Computed values

* amorphous-phase InGaZnO₄, Ga atom (with a share of the trapped electrons; neighbours O at 1.90, 1.95 and 2.03 Å; nearest metal Zn at 2.57 Å; 1.79 Å from the defect) at an O vacancy holding one H (charge -1; as H on metal; the missing O was bonded to 2 Ga and 1 Zn; nearest metals Zn at 1.6 Å, Ga at 1.8 Å, Ga at 1.9 Å, Zn at 3.2 Å and In at 3.3 Å): r²SCAN (remark: such values missed their lab check; a learned potential made the glass; it may ionize in a larger cell; metals trap two of the electrons, and in HSE06 such forms are almost never as stable as charge +1) quadrupole coupling C_Q of ⁷¹Ga -27.2 MHz, field-gradient asymmetry η 0.54
* amorphous Ga2O3, Ga atom (neighbours O at 1.86, 1.87, 1.95 and 2.17 Å; H at 1.57 Å; nearest metal Ga at 2.85 Å; 1.58 Å from the defect) at interstitial H (charge -1; as H on metal; nearest metals Ga at 1.6 Å, Ga at 2.8 Å, Ga at 2.9 Å, Ga at 3.0 Å and Ga at 3.2 Å): HSE06 on r2SCAN geometries (remark: such values missed their lab check; a learned potential made the glass; usually not the lowest form at this charge) quadrupole coupling C_Q of ⁷¹Ga -21.2 MHz, field-gradient asymmetry η 0.83
* a-InGaZnO (In:Ga:Zn = 1:3:2), Ga atom (bonded to 4 O; 3.71 Å from the defect) at interstitial H (charge +1; as a hydroxyl; nearest metals Ga at 2.4 Å, Zn at 2.5 Å, Ga at 2.9 Å, In at 3.0 Å and In at 3.0 Å): r²SCAN (remark: such values missed their lab check; a learned potential made the glass) quadrupole coupling C_Q of ⁷¹Ga -14.3 MHz, field-gradient asymmetry η 0.60
* a-InGaZnO (In:Ga:Zn = 4:1:1), Ga atom (with a share of the trapped electrons; neighbours O at 1.84, 1.89 and 1.97 Å; nearest metal In at 2.71 Å; 2.24 Å from the defect) at an O vacancy holding one H (charge -1; as H on metal; the missing O was bonded to 2 In and 2 Ga; nearest metals Ga at 1.8 Å, Ga at 2.2 Å, In at 2.3 Å, In at 2.3 Å and Ga at 3.4 Å): HSE06 on r2SCAN geometries (remark: such values missed their lab check; a learned potential made the glass; the structure isn't a minimum in HSE06; it may ionize in a larger cell; metals trap two of the electrons, and in HSE06 such forms are almost never as stable as charge +1) quadrupole coupling C_Q of ⁷¹Ga -28.2 MHz, field-gradient asymmetry η 0.60
* a-InGaZnO (In:Ga:Zn = 1:1:4), Ga atom (bonded to 5 O; 3.16 Å from the defect) at interstitial H (charge +1; as a hydroxyl; nearest metals Zn at 2.3 Å, Zn at 2.4 Å, Zn at 2.4 Å, In at 2.5 Å and Zn at 2.6 Å): LAK on r2SCAN geometries (remark: such values missed their lab check; a learned potential made the glass; includes a lasting rearrangement of the glass; the sign means little, as η is near 1) quadrupole coupling C_Q of ⁷¹Ga -17.3 MHz
* a-InGaZnO (In:Ga:Zn = 3:1:2), Ga atom (bonded to 4 O; 2.97 Å from the defect) at interstitial H (charge +1; as a hydroxyl; nearest metals Zn at 2.5 Å, In at 2.7 Å, Ga at 2.8 Å, Ga at 3.0 Å and In at 3.1 Å): LAK on r2SCAN geometries (remark: such values missed their lab check; a learned potential made the glass; the structure isn't a minimum in HSE06) quadrupole coupling C_Q of ⁷¹Ga 13.4 MHz
* amorphous gallium zinc oxide with an atomic Ga:Zn ratio of 5:1, Ga atom (neighbours O at 1.84, 1.93, 2.10, 2.15 and 2.26 Å; H at 1.68 Å; nearest metal Ga at 2.93 Å; 1.68 Å from the defect) at interstitial H (charge -1; as H on metal; nearest metals Ga at 1.7 Å, Ga at 2.0 Å, Ga at 2.2 Å, Ga at 2.7 Å and Ga at 2.9 Å): HSE06 on r2SCAN geometries (remark: such values missed their lab check; a learned potential made the glass; usually not the lowest form at this charge) quadrupole coupling C_Q of ⁷¹Ga -30.6 MHz, field-gradient asymmetry η 0.68